{"compound": "Pb2TaRuO6", "space_group": "R-3", "system": "Ga substituting for Pb, 1 in 6", "method": "PBEsol", "density of states within about 0.4 eV of the Fermi level [states/eV per atom]": 0.339, "spin polarisation near the Fermi level [%]": -48.62, "net spin moment of the cell [μB]": 3.992, "largest spin moment on one atom [μB]": 0.833}
{"compound": "La2Cu6P3", "space_group": "P31m, no. 157", "system": "neutral point defect P_Cu (7-fold site), simulation box of 33 atoms", "method": "HSE12", "density of states within about 0.4 eV of the Fermi level [states/eV per atom]": 0.247}
{"compound": "Sn6GeSi5", "space_group": "P3m1, no. 156", "system": "neutral point defect V_Sn (site 3 of 6), simulation box of 36 atoms", "method": "rMS-RPBEl", "largest spin moment on one atom [μB]": 0.000}
{"compound": "GaBNP", "system": "neutral Ga-on-B antisite in a sheet, 32-atom cell, from the pure elements", "method": "HSE06", "remark": "doubtful: it includes the strain energy of another functional's geometry", "defect formation energy [eV]": 1.44}
{"compound": "ScPdP", "space_group": "P31m", "system": "Ag substituting for Pd, 1 in 9", "method": "HSE06", "remark": "doubtful: the average over energy may be far from the value at the Fermi level itself, and can even change the other way", "density of states within about 0.4 eV of the Fermi level [states/eV per atom]": 0.145}
{"compound": "In6AlP7", "space_group": "R3m", "method": "LDA", "calculated widest gap near the Fermi level [eV]": 0.610, "calculated gap between filled and empty levels [eV]": 0.610}
{"compound": "PtAg", "space_group": "P-3m1, no. 164", "method": "PBEsol", "density of states within about 0.2 eV of the Fermi level [states/eV per atom]": 0.693, "mean Fermi velocity [10⁵ m/s]": 5.205}
{"compound": "MgSnO2", "space_group": "Fmm2", "system": "neutral Sn vacancy (site 2 of 2), 36-atom cell", "method": "SCAN0", "calculated gap between filled and empty levels [eV]": 2.083, "net spin moment of the cell [μB]": 2, "largest spin moment on one atom [μB]": 0.261}
{"compound": "MgHg2Zn2S5", "space_group": "R3m, no. 160", "system": "neutral point defect V_S (site 1 of 5), 30-atom simulation cell, with respect to the elemental phases", "method": "r2SCAN+D3(BJ)", "defect formation energy [eV]": 2.48}
{"compound": "TaRh2Zn", "space_group": "I4/mmm, no. 139", "method": "LDA", "density of states within about 0.4 eV of the Fermi level [states/eV per atom]": 0.342}
{"compound": "Ta2NbRu", "space_group": "Fm-3m, no. 225", "system": "(110) face, d_slab = 13.5 Å", "method": "r2SCAN+SOC", "density of states within about 0.2 eV of the Fermi level [states/eV per atom]": 0.730}
{"compound": "NbMo3S2Se6", "space_group": "Cm, no. 8", "system": "neutral point defect S_Se (site 2 of 6), simulation box of 24 atoms", "method": "GFN1-xTB (tight binding)", "remark": "doubtful: it relaxed to a cell whose proportions differ from the given one's by over 8%", "density of states within about 0.4 eV of the Fermi level [states/eV per atom]": 0.382}
{"compound": "Y3Ru3Ga8", "space_group": "C2/m, no. 12", "method": "HSE06", "density of states within about 0.4 eV of the Fermi level [states/eV per atom]": 0.393}
{"compound": "Co5Al6", "space_group": "C2/m, no. 12", "system": "point defect Fe_Co (14-fold site), sublattice concentration 1/15", "method": "HSE06", "substitution energy [eV]": 1.05}
{"compound": "Hf3CuZn8", "space_group": "Cm, no. 8", "system": "neutral point defect V_Zn (site 1 of 4), 36-atom simulation cell, with respect to the elemental phases", "method": "r2SCAN+D3(BJ)-ATM", "defect formation energy [eV]": 0.76}
{"compound": "MgRuGa", "space_group": "Amm2, no. 38", "system": "(100) face, d_slab = 6.3 Å", "method": "LDA", "density of states within about 0.2 eV of the Fermi level [states/eV per atom]": 0.859}